PBEsol gives Si: silicon with 2 O added, structure 3900e3 an energy from the start of -0.03 eV. PBEsol gives Ge: the Ge(001) surface with 1 Cl, 1 Ge, 1 S and 2 H added, structure c5af27 an energy from the start of -2.44 eV. PBEsol gives SiC: 4H-SiC with 3 C and 1 O added, and 2 Si removed, structure b513d5 an energy from the start of -6.56 eV. PBEsol gives Al2O3: α-Al2O3 with 1 C and 1 N added, and 1 Al and 2 O removed, structure 3bba19 an energy from the start of -0.14 eV. PBEsol gives MoS2: monolayer MoS2 with 1 Ni and 3 O added, structure 9f0165 an energy from the start of -4.25 eV. r2SCAN meta-GGA gives HfO2: monoclinic HfO2 with 2 C and 2 F added, and 2 O removed, structure 67fd87 an energy from the start of -1.26 eV. PBEsol gives SiO2: α-quartz with 2 O removed, structure 2c0060 an energy from the start of -0.02 eV. PBEsol gives C: diamond with 1 C and 3 H added, in charge state +1, structure c6eec4 an energy from the start of -2.46 eV. PBEsol gives GaN: GaN with 1 F, 1 Mg and 2 H added, and 1 Ga and 1 N removed, in charge state +1, structure 1eb194 an energy from the start of 0.21 eV.